crystal; case; theory; phonon-limited resistivity at 300 K [μΩ cm]; measured
D022 titanium trialuminide; uniaxial strain ε = +0.8% along [001]; GGA-PBEsol; 9.8; TiAl3 (I4/mmm): resistivity 20 μΩ cm (film, approximate value)